Crystal; Case; Theory; Remark; Result
α-cristobalite SiO2(101) with 4.9 NH2 per nm²; "band of the C-C stretch of CH3 bonded to C (mixed with the N-C stretch of CH2 bonded to C and N; the lower in wavenumber of 2 such; 2 modes per cell) at the reacting site after the step N-H* + Hf(NEtMe)4 → N-Hf(NEtMe)3* + HNEtMe, 1.6 nm² cell"; r²SCAN+rVV10; "such values missed their lab check in r2SCAN+rVV10; one of several forms of this termination; the product may have lower forms"; "harmonic wavenumber of the band's lowest mode 879 cm-1; harmonic wavenumber of the band's highest mode 886 cm-1"
pristine Mo(110); band of the antisymmetric C-H stretch of CH3 bonded to Al (2 modes per cell) at the reacting site after the step AlMe2(OiPr) → AlMe(OiPr)* + Me*, 1.1 nm² supercell; r²SCAN+rVV10; "such values missed their lab check in r2SCAN+rVV10; the product may have lower forms"; "harmonic wavenumber of the band's lowest mode 3083 cm-1; harmonic wavenumber of the band's highest mode 3090 cm-1"
amorphous InGaZnO4 with 6.9 OH/nm²; "band of the rock of CH3 bonded to Al (the lower in wavenumber of 2 such; 2 modes per cell) at the reacting site before the step O-H* + O-AlMe2* → (O)2AlMe* + CH4 (earlier: AlMe3 monomer binds at O-H and loses Me as CH4), 1.2 nm² supercell"; r²SCAN+rVV10; "such values missed their lab check in r2SCAN+rVV10; one small patch, and a learned potential made the glass; noisy force constants"; "harmonic wavenumber of the band's lowest mode 579 cm-1; harmonic wavenumber of the band's highest mode 608 cm-1; harmonic wavenumber (as seen by a field normal to the surface) 607 cm-1; harmonic wavenumber (as seen by a field parallel to the surface) 598 cm-1"
amorphous Si3N4 slab bearing 4.3 NH2 and 4.3 NH per square nanometer of surface; "band of the antisymmetric Si-N stretch of N bonded to Hf and three Si (the higher in wavenumber of 2 such; 2 modes per cell) at the reacting site after the step N-H* + HfCl4 → N-HfCl3* + HCl, 1.2 nm² supercell"; r²SCAN+rVV10; "such values missed their lab check in r2SCAN+rVV10; one small patch, and a learned potential made the glass; the product may have lower forms"; "harmonic wavenumber of the band's lowest mode 857 cm-1; harmonic wavenumber of the band's highest mode 878 cm-1"
Si(001)-(2×1) slab with the remaining surface sites passivated by hydrogen; "band of the rock of SiH3 bonded to Si (mixed with the motion of the slab's own bonds; Si-Cl stretch of Cl bonded to Si; 2 modes per cell) at the reacting site after the step SiH3Cl(g) → SiH3* + Cl* (at the two atoms of one dimer (bare Si and bare Si)), 2.4 nm² supercell"; r²SCAN+rVV10; the product may have lower forms; "harmonic wavenumber of the band's lowest mode 520 cm-1; harmonic wavenumber of the band's highest mode 536 cm-1; harmonic wavenumber (as seen by a field normal to the surface) 536 cm-1; harmonic wavenumber (as seen by a field parallel to the surface) 526 cm-1"
H–Ge(111) (one Ge–H bond per surface Ge); band of the bend of GeH bonded to three Ge (10 modes per cell) at the reacting site before the step Ge-H* + Hf(NMe2)4 → Ge-Hf(NMe2)3* + HNMe2, 1.2 nm² supercell; r²SCAN+rVV10; -; "harmonic wavenumber of the band's lowest mode 562 cm-1; harmonic wavenumber of the band's highest mode 576 cm-1"